Task: estimate the DFT-PBE result for infinite-layer CaCoO2 in P4/mmm (ε_[100] = +2%, uniaxial).
Answer: N(E) within ~0.2 eV of EF 0.759 states/eV per atom, mean Fermi speed 2.723 10⁵ m/s, spin polarization P close to the Fermi level -74.79 %, maximum local spin moment 1.761 μB, strain energy 2.340 meV atom⁻¹ and longitudinal stress in uniaxial tension (+) or compression (−) 2.781 GPa

Task: estimate the DFT-PBE result for Ta3Ru2 in P4/mmm.
Answer: N(E) within ~0.2 eV of EF 0.953 states/eV per atom

Q: What does DFT-r2SCAN give for CoAgAl in I4mm (ε_[001] = +1.6%, uniaxial) (remark: doubtful)?
A: The N(E) within ~0.2 eV of EF is 0.455 states/eV per atom.

Task: estimate the DFT-PBE result for L10 NiZn in P4/mmm (under biaxial strain of +3% in the (001) plane, other dimensions fixed).
Answer: N(E) within ~0.2 eV of EF 0.337 states/eV per atom, mean Fermi speed 6.774 10⁵ m/s, strain energy 18.04 meV atom⁻¹ and mean in-plane normal stress in the tension-positive convention 7.787 GPa

Q: What does DFT-PBE give for L21 YAu2In?
A: The N(E) within ~0.2 eV of EF is 0.426 states/eV per atom, the mean Fermi speed is 8.307 10⁵ m/s, the orientationally averaged unscreened plasma frequency is 6.157 eV and the ⟨ρλ⟩ (orientational average) is 11.86 10⁻¹⁶ Ω m².

Q: What does DFT-PBEsol give for Co4ZnGe3 in R3?
A: The N(E) within ~0.2 eV of EF is 0.654 states/eV per atom, the spin polarization P close to the Fermi level is -44.45 % and the maximum local spin moment is 0.561 μB.

Q: What does revTPSS give for Ti3Al5 in P4/mmm?
A: The N(E) within ~0.2 eV of EF is 0.645 states/eV per atom.

Q: What does DFT-PBE give for Ag4Sn in Ccce?
A: The N(E) within ~0.2 eV of EF is 0.384 states/eV per atom.

Task: estimate the rev-vdW-DF2 result for Ge2Sc2Te5 in R3m (external pressure of 0.5 GPa).
Answer: N(E) within ~0.2 eV of EF 0.210 states/eV per atom

Task: estimate the vdW-DF-cx result for Sc3La in Fm-3m.
Answer: N(E) within ~0.2 eV of EF 1.556 states/eV per atom, mean Fermi speed 2.464 10⁵ m/s, Hill-averaged shear modulus GH 19.21 GPa, VRH Young's modulus 51.17 GPa, elastic stiffness constant C11 55.93 GPa and elastic stiffness constant C12 48.19 GPa

Task: estimate the DFT (LDA) result for InC in P63mc (on the lattice of InN).
Answer: N(E) within ~0.2 eV of EF 0.777 states/eV per atom and mean Fermi speed 4.389 10⁵ m/s

Q: What does MS2 give for a two-dimensional crystal of BiTaSe4 (-0.5% in-plane uniaxial strain perpendicular to the shortest lattice vector)?
A: The N(E) within ~0.2 eV of EF is 0.294 states/eV per atom.